DFT results

ωB97M-V/SMD//B3LYP-D4 predicts that aqueous-phase scission of the hafnium–oxygen bond in Hf(OH)3-OHf(OH)3 (a molecular model for HfO2) by the F⁻ ion (3 extra explicit H2O, [etchant] = 1 M, incoming ligand coordinates to the metal first) (remark: this method missed its lab check; the change with temperature is unreliable; the metal has fewer neighbors than in many solids, so may react far more easily than its film; the metal may hold too few waters; ωB97M-V's barriers on metals are below measured ones; forms with a further bridge, which can be much lower, were left out) has a Gibbs energy barrier at 80 °C (largest rise from the reactants or any minimum reached first) of 60.0 kJ/mol and a log10 of the Eyring rate per bond in s⁻¹ (80 °C, 1 mol/L of etchant) of 4.0.
ωB97M-V/SMD//B3LYP-D4 predicts that Ti silicate Ti-O scission by HF2⁻ (TiF3-OSi(OH)3 cluster, aqueous phase) (3 extra explicit H2O, [etchant] = 1 M, incoming ligand coordinates to the metal first) (remark: this method missed its lab check; the change with temperature is unreliable; the metal has fewer neighbors than in many solids, so may react far more easily than its film; the metal may hold too few waters; ωB97M-V's barriers on metals are below measured ones; forms with a further bridge, which can be much lower, were left out) has a Gibbs energy barrier at 80 °C (largest rise from the reactants or any minimum reached first) of 36.8 kJ/mol and a log10 of the Eyring rate per bond in s⁻¹ (80 °C, 1 mol/L of etchant) of 7.4.
ωB97M-V/SMD//B3LYP-D4 gives Si–O bond cleavage in the low-k organosilicate cluster model Si(CH3)(OH)2–OSi(OH)3 by HF2⁻ with NH4⁺ in aqueous solution (associative route in 1 M pre-associated etchant with 3 extra explicit solvent waters) (remark: this method missed its lab check; the change with temperature is unreliable) a Gibbs energy barrier at 80 °C (largest rise from the reactants or any minimum reached first) of 68.9 kJ/mol and a log10 of the Eyring rate per bond in s⁻¹ (80 °C, 1 mol/L of preassociated etchant) of 2.7.
ωB97M-V/SMD//B3LYP-D4 predicts that Si-O hydrolysis in SiF3-OSi(NH2)3 (SiON cluster model, aqueous, H3PO4-assisted) (3 additional explicit water molecules, 1 M etchant, associative mechanism) (remark: this method missed its lab check; the change with temperature is unreliable; another of the molecules may react from a side branch more easily) has a Gibbs energy barrier at 80 °C (largest rise from the reactants or any minimum reached first, even off the path) of 42.8 kJ/mol, a log10 of the Eyring rate per bond in s⁻¹ (80 °C, 1 mol/L of etchant) of 6.5, a Gibbs energy barrier at 160 °C (largest rise from the reactants or any minimum reached first, even off the path) of 45.4 kJ/mol and a log10 of the Eyring rate per bond in s⁻¹ (160 °C, 1 mol/L of etchant) of 7.5.
ωB97M-V/SMD//B3LYP-D4 predicts that Si–O bond scission in aqueous SiF3-OSi(OH)2F, a molecular model of SiO2, by H2O with the aid of H3PO4 (3 additional explicit water molecules, 1 M etchant, associative mechanism) (remark: this method missed its lab check; the change with temperature is unreliable; rough, as its top isn't a saddle) has a Gibbs energy barrier at 80 °C (largest rise from the reactants or any minimum reached first, even off the path) of 50.8 kJ/mol and a Gibbs energy barrier at 160 °C (largest rise from the reactants or any minimum reached first, even off the path) of 68.5 kJ/mol.
ωB97M-V/SMD//B3LYP-D4 gives the cleavage of the Si-O bond in the hydrogen silsesquioxane model cluster SiH3-OSiH3 by aqueous OH⁻ (3 additional explicit water molecules, 1 M etchant, associative mechanism) (remark: this method missed its lab check; the change with temperature is unreliable) a Gibbs energy barrier at 80 °C (largest rise from the reactants or any minimum reached first) of 41.7 kJ/mol and a log10 of the Eyring rate per bond in s⁻¹ (80 °C, 1 mol/L of etchant) of 6.7.
ωB97M-V/SMD//B3LYP-D4 predicts that water-induced Ge–O bond scission of GeH3-OH in aqueous medium (3 additional explicit water molecules, pure water, associative mechanism) (remark: this method missed its lab check; the change with temperature is unreliable) has a Gibbs energy barrier at 80 °C (largest rise from the reactants or any minimum reached first) of 108.0 kJ/mol, a log10 of the Eyring rate per bond in s⁻¹ (80 °C, in pure water) of -3.1, a Gibbs energy barrier at 160 °C (largest rise from the reactants or any minimum reached first) of 120.2 kJ/mol and a log10 of the Eyring rate per bond in s⁻¹ (160 °C, in pure water) of -1.5.
ωB97M-V/SMD//B3LYP-D4 predicts that the reaction of HCl with the indium silicate model compound In(OH)2(H2O)-OSi(OH)3 to break the In–O bond under aqueous conditions (with 3 extra waters treated explicitly, 1 mol L⁻¹ preassembled etchant, metal first coordinates the incoming group) (remark: this method missed its lab check; the change with temperature is unreliable; the metal has fewer neighbors than in many solids, so may react far more easily than its film; the metal may hold too few waters; ωB97M-V's barriers on metals are below measured ones; forms with a further bridge, which can be much lower, were left out) has a Gibbs energy barrier at 80 °C (largest rise from the reactants or any minimum reached first) of 32.7 kJ/mol and a log10 of the Eyring rate per bond in s⁻¹ (80 °C, 1 mol/L of preassociated etchant) of 8.0.
ωB97M-V/SMD//B3LYP-D4 gives the cleavage of the Si-C bond of SiF3-CH2F by water in aqueous solution, with SiF3-CH2F as a cluster model of a low-k film as made or after a plasma (3 additional explicit water molecules, pure water, associative mechanism) (remark: this method missed its lab check; the change with temperature is unreliable) a Gibbs energy barrier at 80 °C (largest rise from the reactants or any minimum reached first) of 139.4 kJ/mol, a log10 of the Eyring rate per bond in s⁻¹ (80 °C, in pure water) of -7.8, a Gibbs energy barrier at 160 °C (largest rise from the reactants or any minimum reached first) of 152.9 kJ/mol and a log10 of the Eyring rate per bond in s⁻¹ (160 °C, in pure water) of -5.5.
ωB97M-V/SMD//B3LYP-D4 gives the aqueous cleavage of the Si-O bond of Si(OH)3-OSi(OSiH3)3 (a cluster model of SiO2) by water (helped by H3PO4) (3 further explicit waters, etchant at 1 mol/L, associative path) (remark: this method missed its lab check; the change with temperature is unreliable) a Gibbs energy barrier at 80 °C (largest rise from the reactants or any minimum reached first) of 80.8 kJ/mol, a log10 of the Eyring rate per bond in s⁻¹ (80 °C, 1 mol/L of etchant) of 0.9, a Gibbs energy barrier at 160 °C (largest rise from the reactants or any minimum reached first) of 99.3 kJ/mol and a log10 of the Eyring rate per bond in s⁻¹ (160 °C, 1 mol/L of etchant) of 1.0.
ωB97M-V/SMD//B3LYP-D4 gives the breaking of the Ga-As bond in a cluster model of GaAs, Ga(OH)2(H2O)-AsH2, on reaction with HF in the aqueous phase (2 extra explicit H2O, [etchant] = 1 M, incoming ligand coordinates to the metal first) (remark: this method missed its lab check; the change with temperature is unreliable; the metal has fewer neighbors than in many solids, so may react far more easily than its film; the metal may hold too few waters; ωB97M-V's barriers on metals are below measured ones) a Gibbs energy barrier at 80 °C (largest rise from the reactants or any minimum reached first) of 80.0 kJ/mol and a log10 of the Eyring rate per bond in s⁻¹ (80 °C, 1 mol/L of etchant) of 1.0.
ωB97M-V/SMD//B3LYP-D4 predicts that Ta–O bond cleavage in TaO(OH)2-OTaO(OH)2 (a cluster model of Ta2O5) by OH⁻ in aqueous solution (hydrolysis, 1 extra explicit water, 1 M etchant) (remark: this method missed its lab check; the change with temperature is unreliable; the metal has fewer neighbors than in many solids, so may react far more easily than its film; the metal may hold too few waters; with so few waters the barrier may be far off; ωB97M-V's barriers on metals are below measured ones; forms with a further bridge, which can be much lower, were left out) has a Gibbs energy barrier at 80 °C (largest rise from the reactants or any minimum reached first) of 49.1 kJ/mol and a log10 of the Eyring rate per bond in s⁻¹ (80 °C, 1 mol/L of etchant) of 5.6.
ωB97M-V/SMD//B3LYP-D4 gives Ti–O bond cleavage in Ti(OH)3-OTi(OH)3 (a cluster model of TiO2) by OH⁻ in aqueous solution (extra explicit H2O: 4, etchant: 1 mol/L, reaction type: hydrolysis) (remark: this method missed its lab check; the change with temperature is unreliable; the metal has fewer neighbors than in many solids, so may react far more easily than its film; the metal may hold too few waters; ωB97M-V's barriers on metals are below measured ones; forms with a further bridge, which can be much lower, were left out) a Gibbs energy barrier at 80 °C (largest rise from the reactants or any minimum reached first) of 38.0 kJ/mol and a log10 of the Eyring rate per bond in s⁻¹ (80 °C, 1 mol/L of etchant) of 7.2.
ωB97M-V/SMD//B3LYP-D4 gives H2O2-mediated oxidation of the Si–Si bond of SiF3-Si(SiH3)2GeH3 (a molecular model of SiGe) in water (explicit solvation by 3 extra waters, 1 molar etchant, oxidation in more than one elementary step) (remark: this method missed its lab check; the change with temperature is unreliable) a Gibbs energy barrier at 80 °C (largest rise from the reactants or any minimum reached first) of 70.0 kJ/mol and a log10 of the Eyring rate per bond in s⁻¹ (80 °C, 1 mol/L of etchant) of 2.5.
ωB97M-V/SMD//B3LYP-D4 predicts that water-induced Ti–O bond scission in aqueous Ti(OH)2F-OTi(OH)3 (a molecular model of TiO2) (hydrolysis in pure H₂O, 3 explicit waters in addition to the reactants) (remark: this method missed its lab check; the change with temperature is unreliable; the metal has fewer neighbors than in many solids, so may react far more easily than its film; the metal may hold too few waters; ωB97M-V's barriers on metals are below measured ones; forms with a further bridge, which can be much lower, were left out) has a Gibbs energy barrier at 80 °C (largest rise from the reactants or any minimum reached first) of 42.9 kJ/mol, a log10 of the Eyring rate per bond in s⁻¹ (80 °C, in pure water) of 6.5, a Gibbs energy barrier at 160 °C (largest rise from the reactants or any minimum reached first) of 51.1 kJ/mol and a log10 of the Eyring rate per bond in s⁻¹ (160 °C, in pure water) of 6.8.
ωB97M-V/SMD//B3LYP-D4 gives the rupture of the Ge–N bond of GeF3-NHGe(OH)3 (a molecular model of the oxidised surface of germanium nitride) by the OH⁻ anion in water (3 additional explicit water molecules, 1 M etchant, associative mechanism) (remark: this method missed its lab check; the change with temperature is unreliable) a Gibbs energy barrier at 80 °C (largest rise from the reactants or any minimum reached first) of 46.4 kJ/mol and a log10 of the Eyring rate per bond in s⁻¹ (80 °C, 1 mol/L of etchant) of 6.0.
ωB97M-V/SMD//B3LYP-D4 predicts that the breaking of the Ge-Se bond in a cluster model of GeSe, GeH2(OH)-SeGeH3, on reaction with HF in the aqueous phase (3 additional explicit water molecules, 1 M etchant, associative mechanism) (remark: this method missed its lab check; the change with temperature is unreliable) has a Gibbs energy barrier at 80 °C (largest rise from the reactants or any minimum reached first) of 75.9 kJ/mol and a log10 of the Eyring rate per bond in s⁻¹ (80 °C, 1 mol/L of etchant) of 1.6.
ωB97M-V/SMD//B3LYP-D4 predicts that the aqueous cleavage of the Ta-O bond of TaO(OH)2-OTaO(OH)2 (a cluster model of Ta2O5) by HF (no further explicit waters, etchant at 1 mol/L, a path on which the metal first binds the new group) (remark: this method missed its lab check; the change with temperature is unreliable; the metal has fewer neighbors than in many solids, so may react far more easily than its film; the metal may hold too few waters; ωB97M-V's barriers on metals are below measured ones; forms with a further bridge, which can be much lower, were left out) has a Gibbs energy barrier at 80 °C (largest rise from the reactants or any minimum reached first) of 72.1 kJ/mol and a log10 of the Eyring rate per bond in s⁻¹ (80 °C, 1 mol/L of etchant) of 2.2.
ωB97M-V/SMD//B3LYP-D4 gives the aqueous oxidation of the Si-H bond of Si-H on the dimer of a nine-atom cage cut from Si(100) and capped with H (a cluster model of silicon) by H2O2 with HF (3 extra waters included explicitly, relative to the preassociated etchant at 1 M, single-step oxidation path) (remark: this method missed its lab check; the change with temperature is unreliable) a Gibbs energy barrier at 80 °C (largest rise from the reactants or any minimum reached first) of 148.7 kJ/mol and a log10 of the Eyring rate per bond in s⁻¹ (80 °C, 1 mol/L of preassociated etchant) of -9.1.
ωB97M-V/SMD//B3LYP-D4 predicts that the aqueous cleavage of the Si-C bond of Si(OH)2-CH2 in the ring Si(OH)2CH2(SiH2CH2) (a cluster model of SiC or SiCO) by OH⁻ (3 additional explicit water molecules, 1 M etchant, associative mechanism) (remark: this method missed its lab check; the change with temperature is unreliable) has a Gibbs energy barrier at 80 °C (largest rise from the reactants or any minimum reached first) of 56.6 kJ/mol and a log10 of the Eyring rate per bond in s⁻¹ (80 °C, 1 mol/L of etchant) of 4.5.
ωB97M-V/SMD//B3LYP-D4 predicts that Si–O bond scission in aqueous Si(OH)2F-OSi(OH)3, a molecular model of SiO2, by H2O with the aid of HF (3 additional explicit water molecules, 1 M etchant, associative mechanism) (remark: this method missed its lab check; the change with temperature is unreliable) has a Gibbs energy barrier at 80 °C (largest rise from the reactants or any minimum reached first) of 74.1 kJ/mol and a log10 of the Eyring rate per bond in s⁻¹ (80 °C, 1 mol/L of etchant) of 1.9.
ωB97M-V/SMD//B3LYP-D4 gives the aqueous oxidation of the Si-Si bond of Si(AsH2)(SiH3)(OH)-SiH3 (a cluster model of silicon with arsenic) by H2O2 (explicit solvation by 3 extra waters, 1 molar etchant, oxidation in more than one elementary step) (remark: this method missed its lab check; the change with temperature is unreliable) a Gibbs energy barrier at 80 °C (largest rise from the reactants or any minimum reached first) of 103.6 kJ/mol and a log10 of the Eyring rate per bond in s⁻¹ (80 °C, 1 mol/L of etchant) of -2.4.
ωB97M-V/SMD//B3LYP-D4 predicts that the breaking of the Al-N bond in a cluster model of AlN, Al(OH)2(H2O)-NH2, on reaction with HF in the aqueous phase (3 extra explicit H2O, [etchant] = 1 M, incoming ligand coordinates to the metal first) (remark: this method missed its lab check; the change with temperature is unreliable; the metal has fewer neighbors than in many solids, so may react far more easily than its film; the metal may hold too few waters; ωB97M-V's barriers on metals are below measured ones) has a Gibbs energy barrier at 80 °C (largest rise from the reactants or any minimum reached first) of 35.3 kJ/mol and a log10 of the Eyring rate per bond in s⁻¹ (80 °C, 1 mol/L of etchant) of 7.6.
ωB97M-V/SMD//B3LYP-D4 predicts that aqueous-phase scission of the silicon–oxygen bond in Si(OH)2F-OSiH3 (a molecular model for SiO2) by the F⁻ ion (4 additional explicit water molecules, 1 M etchant, associative mechanism) (remark: this method missed its lab check; the change with temperature is unreliable) has a Gibbs energy barrier at 80 °C (largest rise from the reactants or any minimum reached first) of 70.3 kJ/mol and a log10 of the Eyring rate per bond in s⁻¹ (80 °C, 1 mol/L of etchant) of 2.5.